| formula | space group | case | theory | remark | result |
|---|---|---|---|---|---|
| Zr4C2SO | C2/m | - | SCAN | - | density of states within about 0.4 eV of the Fermi level 0.281 states/eV per atom |
| β-Ti3Au | - | Ni substitutional on Au, 12.5% Ni doping | r2SCAN+SOC | - | density of states within about 0.4 eV of the Fermi level 1.041 states/eV per atom |
| SrPt2Zn4 | P4_2/mnm | - | GGA-PBEsol | - | density of states within about 0.4 eV of the Fermi level 0.289 states/eV per atom |
| Mg2ScPd2 | P-3m1 | - | HSE | - | density of states within about 0.4 eV of the Fermi level 0.447 states/eV per atom |
| pyrite-type IrO2 | - | - | optB86b-vdW | - | density of states within about 0.4 eV of the Fermi level 0.622 states/eV per atom |
| Ca2HfPt7P3 | F222 | Pd substitutional on Pt (site 2 of 4), sublattice concentration 1/14 | HSE | - | density of states within about 0.4 eV of the Fermi level 0.258 states/eV per atom |
| La2Ni3Pd3Au | Cm | - | GGA-PBEsol | - | density of states within about 0.4 eV of the Fermi level 0.764 states/eV per atom |
| BaMg2Zn2Ge2 | R-3m | Sb substitutional on Ge, sublattice concentration 1/8 | HSE | - | density of states within about 0.4 eV of the Fermi level 0.192 states/eV per atom |
| Ru3CuAl4 | Pmmm | neutral Al-on-Ru antisite (8-fold site), periodic cell with 32 atoms | HSE | - | density of states within about 0.4 eV of the Fermi level 0.240 states/eV per atom |
| TaPdCu4 | F-43m | Pt substitutional on Pd, sublattice concentration 1/4 | TM | doubtful: the cell isn't fully relaxed | density of states within about 0.4 eV of the Fermi level 0.454 states/eV per atom |
| Ga2AlNAs2 | P3m1 | C substituting for N (next to 1 Al), 12.5% C | HSEsol | - | density of states within about 0.4 eV of the Fermi level 0.076 states/eV per atom |
| Ti3RhZn2 | P4mm | Cd substituting for Zn (next to 1 Rh, 9 Ti and 4 Zn), 1 in 8 | GGA-PBEsol | - | density of states within about 0.4 eV of the Fermi level 0.805 states/eV per atom |
| LiCu2Si | Fm-3m | Ag substituting for Cu, 1 in 16 | GGA-PBEsol | - | density of states within about 0.4 eV of the Fermi level 0.215 states/eV per atom |
| La2Ni3Zn5 | P-4m2 | neutral Ni vacancy defect (4-fold site), periodic cell with 30 atoms | r²SCAN | - | density of states within about 0.4 eV of the Fermi level 0.578 states/eV per atom |
| FeCo6P4 | P-6m2 | neutral P vacancy (6-fold site), 33-atom cell | r²SCAN | not the ground state | density of states within about 0.4 eV of the Fermi level 0.572 states/eV per atom; spin polarisation near the Fermi level -36.96 %; net spin moment of the cell 15.42 μB; largest spin moment on one atom 3.079 μB |
| W3Mo3Cr2N8 | P3m1 | C substitutional on N (site 8 of 8), 4.17% C doping | HSE | - | density of states within about 0.4 eV of the Fermi level 0.313 states/eV per atom |